First-principles data

Crystal; Symmetry; Functional; Bulk modulus [GPa]; experimental value
calcium gallate (CaGa2O4); Fd-3m; DFT (r2SCAN); 166; -
Cu8HfSc3; P4/mmm; DFT (r2SCAN); 121; -
SnHf4Sc4C6; P2/m; DFT (PBEsol); 116; -
RbK2SnBS5; Cm; r2SCAN+rVV10; 17; -
Mo19N27; P31m; DFT (r2SCAN); 333; -
pyrite-type rhodium diselenide; -; r2SCAN+D3; 130; -
SrCaO4H2; C2/m; DFT (r2SCAN); 42; -
NbBiNa2O6; R3; DFT (r2SCAN); 133; -
AgBa4AsSe2; P4/mmm; r2SCAN+rVV10; 35; -
α-aluminum arsenate; -; DFT (r2SCAN); 35; bulk modulus = 36 GPa (trigonal)
W2Ta; I4/mmm; DFT (PBEsol); 286; -
Ni2LaP2; I4/mmm; DFT (r2SCAN); 101; -